Formula	Method	Remark	Log10 of an upper bound on the rate constant in s⁻¹ (300 °C, in 100 Pa of N2)
gas-phase reaction CF2C(OH)CHC(CF3)OH → CF2C(O)CHC(CF3)OH + H	a collision-limit estimate on ωB97M-V//PBE0-D3(BJ) with Lindemann falloff	not checked against measurements	-10.5
gas-phase reaction CF2C(OH)CHC(CF3)OH → CF3C(O)CHC(CF2)OH + H	a collision-limit estimate on r2SCAN-D4//PBE0-D3(BJ) with Lindemann falloff	not checked against measurements	-7.1
gas-phase reaction BH2N(C(CH3)(NCH(CH3)2))(CH(CH3)2) → CH3CH(CH3)NC(CH3)NC(CH3)CH3 + BH3	transition-state theory on ωB97M-V//PBE0-D3(BJ) with Lindemann falloff	this method missed its lab check on main-group rates; the saddle lies below the separated products	-2.7
gas-phase reaction CHCCHCCO → CHCCHC + CO	a collision-limit estimate on ωB97M(2)//PBE0-D3(BJ) with Lindemann falloff	not checked against measurements; a species has a lower, rearranged form; the products need a change of spin	-17.3
gas-phase reaction cyclo[C(CHCHO)CHCHCHCH] → cyclo[C(CHCO)CHCHCHCH] + H	a collision-limit estimate on PBE0-D3(BJ) with Lindemann falloff	not checked against measurements	-9.5